{"formula": "beta-pentalithium aluminate", "case": "calculated at 300 K", "xc": "r²SCAN", "κph [W/mK]": 9.1, "monoisotopic lattice thermal conductivity [W/mK]": 9.2, "lattice contribution to the thermal conductivity with 100 nm grains [W/mK]": 6.6, "phonon thermal diffusivity Dph [mm²/s]": 2.9, "volumetric heat capacity at constant volume [MJ/(m³ K)]": 3.10, "heat-capacity-weighted relative anharmonic linewidth (% of phonon frequency)": 2.3}
{"formula": "SrCaGaGeN", "sg": "P21/m", "case": "at 600 K", "xc": "r²SCAN", "κph [W/mK]": 1.9, "monoisotopic lattice thermal conductivity [W/mK]": 1.9, "lattice contribution to the thermal conductivity with 100 nm grains [W/mK]": 1.5, "phonon thermal diffusivity Dph [mm²/s]": 1.0, "volumetric heat capacity at constant volume [MJ/(m³ K)]": 1.85, "heat-capacity-weighted relative anharmonic linewidth (% of phonon frequency)": 4.8}
{"formula": "Cs3GdO6Sb2", "sg": "P-3m1, no. 164", "case": "calculated at 300 K", "xc": "r²SCAN", "κph [W/mK]": 2.2, "monoisotopic lattice thermal conductivity [W/mK]": 2.2, "lattice contribution to the thermal conductivity with 100 nm grains [W/mK]": 1.5, "phonon thermal diffusivity Dph [mm²/s]": 1.4, "volumetric heat capacity at constant volume [MJ/(m³ K)]": 1.59, "heat-capacity-weighted relative anharmonic linewidth (% of phonon frequency)": 2.4}
{"formula": "Co2FeO6Sn", "sg": "R3, no. 146", "case": "calculated at 600 K", "xc": "r²SCAN+U", "κph [W/mK]": 6.4, "monoisotopic lattice thermal conductivity [W/mK]": 6.4, "lattice contribution to the thermal conductivity with 100 nm grains [W/mK]": 4.3, "phonon thermal diffusivity Dph [mm²/s]": 1.7, "volumetric heat capacity at constant volume [MJ/(m³ K)]": 3.71, "heat-capacity-weighted relative anharmonic linewidth (% of phonon frequency)": 2.8}
{"formula": "VS (vanadium monosulfide)", "sg": "Cmcm, no. 63", "case": "calculated at 300 K", "xc": "r²SCAN", "κph ∥ a [W/mK]": 16, "b-direction phonon thermal conductivity kph [W/mK]": 17, "κ_lat (c axis) [W/mK]": 24}
{"formula": "HfLa2O6Sr", "sg": "R3, no. 146", "case": "calculated at 600 K", "xc": "r²SCAN", "κph [W/mK]": 2.4, "monoisotopic lattice thermal conductivity [W/mK]": 2.4, "lattice contribution to the thermal conductivity with 100 nm grains [W/mK]": 1.9, "phonon thermal diffusivity Dph [mm²/s]": 0.99, "volumetric heat capacity at constant volume [MJ/(m³ K)]": 2.48, "heat-capacity-weighted relative anharmonic linewidth (% of phonon frequency)": 6.6}
{"formula": "Mg2MnNbO6", "sg": "P1, no. 1", "case": "calculated at 300 K", "xc": "r²SCAN+U", "κph ∥ a [W/mK]": 8.4, "b-direction phonon thermal conductivity kph [W/mK]": 7.8, "κ_lat (c axis) [W/mK]": 8.5}
{"formula": "Er3F5O2", "sg": "Pnma, no. 62", "case": "calculated at 300 K", "xc": "r²SCAN", "κph [W/mK]": 2.7, "monoisotopic lattice thermal conductivity [W/mK]": 2.7, "lattice contribution to the thermal conductivity with 100 nm grains [W/mK]": 2.1, "phonon thermal diffusivity Dph [mm²/s]": 0.96, "volumetric heat capacity at constant volume [MJ/(m³ K)]": 2.79, "heat-capacity-weighted relative anharmonic linewidth (% of phonon frequency)": 2.8}